Calculated properties

Compound & Case & Method & Remark & Result \\
\hline
Ru(10-11): cyclo[CH2CH2CH2CHCH]* → cyclo[CH2CH2CHCHCH]* + H* & - & rev-vdW-DF2 & not checked against measurements & ΔE of reaction with adsorbates at infinite separation -0.48 eV \\
surface reaction RuF(ads) → Ru(ads) + F(ads) on Al-terminated RuAl(100) & - & optB88-vdW//rev-vdW-DF2 & this method puts whole depositions too far uphill & ΔE of reaction with adsorbates at infinite separation -0.84 eV \\
*CH3CH2C(O)CHCHCCHCH → *CH3CH2C(O)CCHCCHCH + *H over Mo(110) & - & rev-vdW-DF2 & not checked against measurements & ΔE of reaction with adsorbates at infinite separation -0.50 eV \\
bare W(110) & reaction [C4H11O3Si]* + Mo(CO)6 → [C4H11O3Si]Mo(CO)5* + CO at a full inhibitor layer of butyltrihydroxysilane (bound by Si(nBu)(OH)3 → SiC4H11O3* + ½ H2; 5.4 per nm²), less one molecule per cell,, 1.48 nm² cell & rev-vdW-DF2//r2SCAN+rVV10 & not checked against measurements; the reference layer relaxed to a lower form; the separated products may be too high & energy of the separated products relative to the separated reactants 1.64 eV \\
amorphous Al2O3 with 7.2 OH per nm² & reaction [C2H3O2]* + Mo(MeCp)(CO)2(NO) → [C2H3O2]Mo(MeCp)(CO)(NO)* + CO (Mo(MeCp)(CO)2(NO) = dicarbonyl(methylcyclopentadienyl)(nitrosyl)molybdenum) at a full inhibitor layer of acetic acid (bound by AcOH + OH* → C2H3O2* + H2O; 5.4 per nm²), less one molecule per cell,, 1.11 nm² cell & HSE06-D3(BJ)//r2SCAN+rVV10 & not checked against measurements; one patch of a glass that a learned potential made; the reference layer relaxed to a lower form; the slab has a lower form & final-state energy with products adsorbed, relative to reactants at infinite separation 0.37 eV; energy of the separated products relative to the separated reactants 0.58 eV \\
a-SiO2 (4.1 OH/nm²) & reaction O-H* + SiMe2(nOct)(NMe2) → O-SiMe2(nOct)* + HNMe2 (SiMe2(nOct)(NMe2) = (dimethylamino)dimethyl(octyl)silane), 2.90 nm² supercell & rev-vdW-DF2//r2SCAN+rVV10 & not checked against measurements; one patch of a glass that a learned potential made; the slab has a lower form & energy of the separated products relative to the separated reactants -1.00 eV; ΔE_rxn (separated reactants → separated products, surface annealed) -1.09 eV \\
the reaction SiH4* → SiH3* + H* on Si-terminated tetragonal MoSi2(112) precovered with 16.9 Si per nm² & 1.24 nm² cell & r2SCAN+rVV10//rev-vdW-DF2 & not checked against measurements; the surface itself rearranges; the layer rearranges into a lower form than its reference; the layer has a lower arrangement that the search missed & ΔE of reaction with adsorbates at infinite separation -1.53 eV \\
amorphous HfO2 with 6.7 OH per nm² & reaction [C11H19O2]* + HfCp(NMe2)3 → NMe2* + [C11H19O2]Hf(C5H5)(NMe2)2* (HfCp(NMe2)3 = (cyclopentadienyl)tris(dimethylamido)hafnium) at a full inhibitor layer of 2,2,6,6-tetramethyl-3,5-heptanedione (enol) (bound by Hthd + OH* → C11H19O2* + H2O; 1.7 per nm²), less one molecule per cell,, 1.19 nm² cell & optB88-vdW//r2SCAN+rVV10 & not checked against measurements; a product has no bond to the surface, and might desorb; one patch of a glass that a learned potential made & final-state energy with products adsorbed, relative to reactants at infinite separation -0.81 eV \\